Computed values

With DFT (PBEsol), we obtain for hexagonal Ni6CuGe in P-6m2, No. 187 a ΔEf of -0.1 eV/atom.

With r2SCAN meta-GGA, we obtain for monoclinic BaAgNiAl5 in C2/m, No. 12 a ΔEf of -0.3 eV/atom.

Calculations on rhombohedral InSiO in R-3m, No. 166 with MACE-MPA-0 (machine-learned potential) yield a ΔEf of -0.7 eV/atom.

Calculations on monoclinic C7H4BrNO in P21, No. 4 with MS1 (remark: doubtful: it includes the strain energy of another functional's geometry) yield a ΔEf of 0.0 eV/atom.

Calculations on monoclinic PdAg2F5 in C2/m, No. 12 with DFT (PBEsol) yield a ΔEf of -1.1 eV/atom.

Calculations on trigonal SrNb2O6 (strontium metaniobate) in P-31m, No. 162 with BLYP yield a ΔEf of -3.0 eV/atom.

With HSE06 hybrid DFT, we obtain for BaRh3Ni2 in P6/mmm a ΔEf of 0.0 eV/atom.

With HSE06 hybrid DFT, we obtain for Au3Ag4Cu2Sn3 in P3m1 a ΔEf of 0.1 eV/atom.

With RPA@r2SCAN, we obtain for ScHfNO2 in I212121 a ΔEf of -2.9 eV/atom.

With SOGGA11, we obtain for orthorhombic Mn5Co6Si in Immm, No. 71 (remark: doubtful: it includes the strain energy of another functional's geometry) a ΔEf of -0.1 eV/atom.

Calculations on orthorhombic TiTe3Se in Ama2, No. 40 with HSE06 hybrid DFT yield a ΔEf of -0.5 eV/atom.

Calculations on orthorhombic LiMnPO in Pmma, No. 51 with r2SCAN meta-GGA yield a ΔEf of -1.3 eV/atom.

Calculations on hexagonal ReMoP2 in P63/mmc, No. 194 with DFT (PBEsol) yield a ΔEf of -0.5 eV/atom.

With r2SCAN-L, we obtain for In3Ga4PAs6 in Cm (remark: doubtful: it includes the strain energy of another functional's geometry) a ΔEf of -0.4 eV/atom.

With OFR2, we obtain for HfZrSe2Te2 in P-3m1 (remark: doubtful: it includes the strain energy of another functional's geometry) a ΔEf of -1.2 eV/atom.

Calculations on orthorhombic Hf3Co2Pt2Si5 in Pmm2, No. 25 with r2SCAN meta-GGA yield a ΔEf of -0.7 eV/atom.

With PET-MAD-S 1.6 (machine-learned potential), we obtain for tetragonal Ti2Nb2IrCu in P4/mmm, No. 123 a ΔEf of -0.3 eV/atom.

Calculations on orthorhombic Li2PbPH in Cmcm, No. 63 with r2SCAN meta-GGA yield a ΔEf of -0.3 eV/atom.

With vdW-DF-C09, we obtain for Pb2Zn2Se3Te in C2 (remark: doubtful: it includes the strain energy of another functional's geometry) a ΔEf of -0.3 eV/atom.

With MACE-MPA-0 (machine-learned potential), we obtain for tetragonal Zr2N in I41/amd, No. 141 a ΔEf of -1.2 eV/atom.

With SCAN, we obtain for rhombohedral HfZr3SnO10 in R3m, No. 160 (remark: doubtful: it includes the strain energy of another functional's geometry) a ΔEf of -3.4 eV/atom.

Calculations on Na2MgGeS4 in I-42m with BLYP+D3 yield a ΔEf of -1.3 eV/atom.

Calculations on hexagonal Ti3Ru2Ga3 in P-62m, No. 189 with DFT (PBEsol) yield a ΔEf of -0.5 eV/atom.

Calculations on monoclinic CoRuHf3Si4 in Cm, No. 8 with HSE06 hybrid DFT yield a ΔEf of -0.8 eV/atom.

With DFT (PBEsol), we obtain for CdHg3Sn2Si2P8 in C2 a ΔEf of 0.0 eV/atom.

Calculations on tetragonal CdMnSn in P4/nmm, No. 129 with DFT-LDA (remark: not the ground state; doubtful: it includes the strain energy of another functional's geometry) yield a ΔEf of 0.3 eV/atom.

With WC, we obtain for ScIrCoGe in F-43m (remark: doubtful: it includes the strain energy of another functional's geometry) a ΔEf of -0.6 eV/atom.

With DFT (PBEsol), we obtain for Ag2VPO6 in C2/m a ΔEf of -1.7 eV/atom.

With HSE06 hybrid DFT, we obtain for tetragonal Ni2AgCuIn8 in P422, No. 89 a ΔEf of -0.1 eV/atom.

With HSE06 hybrid DFT, we obtain for FePdSb in P4/nmm (remark: doubtful: it includes the strain energy of another functional's geometry) a ΔEf of -0.3 eV/atom.

Calculations on orthorhombic Lu3Se2S in Immm, No. 71 with PET-MAD-S 1.6 (machine-learned potential) yield a ΔEf of -1.9 eV/atom.

With DFT-LDA, we obtain for orthorhombic Nb2V2CN3 in Cmmm, No. 65 (remark: doubtful: it includes the strain energy of another functional's geometry) a ΔEf of -1.3 eV/atom.